Simulation summary

- alpha-Al2O3 in R-3c, vacancy of O next to a vacancy of O, net spin 0 μB at charge 0 and 1 μB at charge -1: r2SCAN (remark: such values missed their lab check) Franck–Condon shift dFC in charge state 0, from the geometry of charge state -1 1.24 eV, SHR in charge state 0, from the geometry of charge state -1 25, effective harmonic phonon energy of the q = 0 potential energy curve in the 0/-1 configuration coordinate diagram 39 meV, Franck–Condon shift dFC in charge state -1, from the geometry of charge state 0 1.04 eV, SHR in charge state -1, from the geometry of charge state 0 23, effective harmonic phonon energy of the q = -1 potential energy curve in the 0/-1 configuration coordinate diagram 33 meV